First-principles data

crystal & space group & system & theory & result \\
\hline
CaIrSn & P4/nmm & - & GGA-PBEsol & bulk elastic modulus 72 GPa \\
Hf$_2$MnRh & P4/mmm & neutral Mn-on-Rh antisite (Mn$_\text{Rh}$), 32-atom cell, from the pure elements & PET-OMat-S (machine-learned potential) & defect formation enthalpy ΔH$_f$ 1.72 eV \\